Calculated properties

1. short-circuited thin-film capacitor of (001)-oriented P4mm KNbO3 contacted by the LaO planes of two LaNiO3(001) electrodes, 17 cation planes thick, ending in NbO2, cubic perovskite LaNiO3 strained to fit the film, abrupt single-domain model, at the interface that the polarization points away from: r2SCAN+rVV10 (remark: not checked against measurements) areal density of contacts from the film's Nb to the electrode's O 6.3 per nm², shortest length of contacts from the film's Nb to the electrode's O 2.01 Å, mean length of contacts from the film's Nb to the electrode's O 2.01 Å, areal density of contacts from the film's O to the electrode's La 25.4 per nm², shortest length of contacts from the film's O to the electrode's La 2.87 Å, mean length of contacts from the film's O to the electrode's La 2.87 Å
2. short-circuited thin-film capacitor of (001)-oriented P4mm KNbO3 contacted by the SrO planes of two SrVO3(001) electrodes, 17 cation planes thick, ending in NbO2, cubic perovskite SrVO3 strained to fit the film, abrupt single-domain model, at the interface that the polarization points away from: r2SCAN+rVV10 (remark: not checked against measurements) areal density of contacts from the film's Nb to the electrode's O 6.3 per nm², shortest length of contacts from the film's Nb to the electrode's O 2.06 Å, mean length of contacts from the film's Nb to the electrode's O 2.06 Å, areal density of contacts from the film's O to the electrode's Sr 25.4 per nm², shortest length of contacts from the film's O to the electrode's Sr 2.77 Å, mean length of contacts from the film's O to the electrode's Sr 2.77 Å